First-principles data

PBEsol ΔSCF on r2SCAN+rVV10 geometries run on fluorinated monoclinic ZrO2(001), with 7.5 bridging F per nm² (remark: its lab check passed, but had no case like this; its calibration, in a metal, may not carry over) finished: interior Zr 3d5/2 BE (depth ≈ 5 Å, vs. E_vac, one-point calibration to experiment) = 187.36 eV